Computed values

When a surface Hf atom (bonded to 6 O, and to F of the adsorbate; 0.9 Å below the adsorbate-free surface's top heavy atom; one of 2 alike) beside reacted F2 (split into 2 × F (on Hf)) on hydroxylated m-HfO2(001) at a bridging OH coverage of 7.6 nm⁻² (surface coverage 0.95 nm⁻²) is calculated with PBEsol ΔSCF on r²SCAN+rVV10 geometries (remark: its lab check passed, but had no case like this; other products may be lower; less sure for a transition metal in a compound), the Hf 4f7/2 CLS relative to the substrate component is -0.11 eV.